First-principles data

Q: What does rev-vdW-DF2 give for an ordered monolayer of the sulfonic acid C18H38O3S (R-SO3H → RSO3* + ½ H2, R = octadecyl) on adsorbate-free W(110) surface (grafting density 3.54 molecules/nm², 1 per simulation cell) (remark: this kind of calculation missed its lab check; such changes were mostly too negative)?
A: The work function difference (coated minus uncoated) is -3.09 eV.

Task: estimate the rev-vdW-DF2 result for an ordered monolayer of the amine C18H39N (R-NH2 → RNH2*, R = octadecyl) on bare CoSi2(111), ending in a Si-Co-Si trilayer (grafting density 4.1 molecules/nm², 2 per simulation cell) (remark: this kind of calculation missed its lab check; such changes were mostly too negative; not every molecule is bonded to the surface).
Answer: work function difference (coated minus uncoated) -2.41 eV

Q: What does optB88-vdW on rev-vdW-DF2 geometries give for an ordered monolayer of the thiol C18H38S (R-SH → RS* + H*, R = octadecyl, H* on a surface anion) on bare hexagonal La2O3(0001) (grafting density 2.99 molecules/nm², 2 per simulation cell) (remark: this kind of calculation missed its lab check; such changes were mostly too negative; includes a rearrangement of the surface)?
A: The work function shift ΔΦ on coating (vacuum-level step, excluding band bending) is -0.26 eV.

Task: estimate the r2SCAN+rVV10 on rev-vdW-DF2 geometries result for an ordered monolayer of the amine C4H11N (R-NH2 → RNH2*, R = butyl) on adsorbate-free Ir(111) surface (grafting density 4.49 molecules/nm², 2 per simulation cell) (remark: this kind of calculation missed its lab check; such changes were mostly too negative).
Answer: work function difference (coated minus uncoated) -3.41 eV

Task: estimate the rev-vdW-DF2 result for an ordered monolayer of the thiol C12H23F3S (R-SH → RS* + ½ H2, R = 12,12,12-trifluorododecyl) on adsorbate-free NiAl(110) (grafting density 2.89 molecules/nm², 1 per simulation cell) (remark: this kind of calculation missed its lab check; such changes were mostly too negative).
Answer: work function difference (coated minus uncoated) -0.20 eV

Q: What does r2SCAN+rVV10 on rev-vdW-DF2 geometries give for an ordered monolayer of the carboxylic acid C12H22O2 (R-COOH → RCOO* + ½ H2, R = undec-10-enyl) on bare Ag(111) (3.97 molecules per nm², 2 per cell) (remark: this kind of calculation missed its lab check; such changes were mostly too negative)?
A: The work function difference (coated minus uncoated) is 0.21 eV.

Q: What does optB88-vdW on rev-vdW-DF2 geometries give for an ordered monolayer of the alkyne C20H38 (Si-H* + R-C≡CH → Si-CH=CHR*, R = octadecyl) on hydrogen-terminated silicon (110) surface with a single hydrogen atom on every outermost silicon atom (grafting density 3.19 molecules/nm², 2 per simulation cell) (remark: this kind of calculation missed its lab check; such changes were mostly too negative)?
A: The work function shift ΔΦ on coating (vacuum-level step, excluding band bending) is -0.75 eV.

Q: What does optB88-vdW on rev-vdW-DF2 geometries give for an ordered monolayer of the thiol C4H10S (R-SH → RS* + ½ H2, R = butyl) on adsorbate-free Ti(0001) surface (grafting density 5.39 molecules/nm², 2 per simulation cell) (remark: this kind of calculation missed its lab check; r2SCAN+rVV10's magnetism here may be an artefact; such changes were mostly too negative; noisy by about 0.05 eV; without spin, though the layer may be magnetic)?
A: The work function difference (coated minus uncoated) is -2.07 eV.

Task: estimate the BEEF-vdW on rev-vdW-DF2 geometries result for an ordered monolayer of the sulfonic acid C6H6O3S (R-SO3H → RSO3* + ½ H2, R = phenyl) on adsorbate-free Co(0001) surface (grafting density 3.81 molecules/nm², 2 per simulation cell) (remark: this kind of calculation missed its lab check; such changes were mostly too negative).
Answer: work function difference (coated minus uncoated) -2.41 eV

Task: estimate the rev-vdW-DF2 result for an ordered monolayer of the thiol C4H10S (R-SH → RS* + H*, R = butyl, H* on a surface anion) on adsorbate-free MgO(100) (grafting density 3.25 molecules/nm², 2 per simulation cell) (remark: this kind of calculation missed its lab check; such changes were mostly too negative; protons moved, so the layer isn't quite the equation's product).
Answer: work function shift ΔΦ on coating (vacuum-level step, excluding band bending) 0.55 eV

Q: What does BEEF-vdW on rev-vdW-DF2 geometries give for an ordered monolayer of the thiol C10H5F17S (R-SH → RS* + H*, R = 1H,1H,2H,2H-perfluorodecyl, H* on a surface anion) on bare tetragonal SrTiO3(001), SrO-ended (grafting density 3.3 molecules/nm², 1 per simulation cell) (remark: this kind of calculation missed its lab check; such changes were mostly too negative)?
A: The work function shift ΔΦ on coating (vacuum-level step, excluding band bending) is 4.34 eV.

Q: What does BEEF-vdW on rev-vdW-DF2 geometries give for an ordered monolayer of the carboxylic acid C5H10O2 (R-COOH → RCOO* + ½ H2, R = butyl) on adsorbate-free Nb(110) surface (grafting density 4.34 molecules/nm², 1 per simulation cell) (remark: this kind of calculation missed its lab check; such changes were mostly too negative; a carboxylate has bent over, and binds through its carbon too)?
A: The work function difference (coated minus uncoated) is -1.08 eV.

Task: estimate the optB88-vdW on rev-vdW-DF2 geometries result for an ordered monolayer of the alcohol C10H5F17O (R-OH → RO* + ½ H2, R = 1H,1H,2H,2H-perfluorodecyl) on adsorbate-free Ru(0001) surface (grafting density 3.17 molecules/nm², 2 per simulation cell) (remark: this kind of calculation missed its lab check; such changes were mostly too negative; noisy by about 0.05 eV).
Answer: work function difference (coated minus uncoated) 0.07 eV

Q: What does optB88-vdW on rev-vdW-DF2 geometries give for an ordered monolayer of the silanetriol C12H25F3O3Si (O-H* + R-Si(OH)3 → O-Si(OH)2R* + H2O, R = 12,12,12-trifluorododecyl) on 4H-SiC(0001) with one OH on every top-layer Si atom (grafting density 4.07 molecules/nm², 1 per simulation cell) (remark: this kind of calculation missed its lab check; on the hexagonally stacked one of this polytype's two terraces; such changes were mostly too negative; the silanes aren't cross-linked; the uncoated slab has two close forms, which differ in work function)?
A: The work function shift ΔΦ on coating (vacuum-level step, excluding band bending) is 2.43 eV.

Q: What does rev-vdW-DF2 give for an ordered monolayer of the alcohol C10H5F17O (R-OH → RO* + ½ H2, R = 1H,1H,2H,2H-perfluorodecyl) on adsorbate-free Al(111) surface (grafting density 2.42 molecules/nm², 1 per simulation cell) (remark: this kind of calculation missed its lab check; such changes were mostly too negative; a thicker slab binds a little more weakly)?
A: The work function difference (coated minus uncoated) is -0.50 eV.

Q: What does optB88-vdW on rev-vdW-DF2 geometries give for an ordered monolayer of the phosphonic acid C18H39O3P (R-PO(OH)2 → RPO3H* + ½ H2, R = octadecyl) on adsorbate-free Rh(111) surface (grafting density 4.6 molecules/nm², 2 per simulation cell) (remark: this kind of calculation missed its lab check; such changes were mostly too negative; noisy by about 0.05 eV)?
A: The work function difference (coated minus uncoated) is -1.48 eV.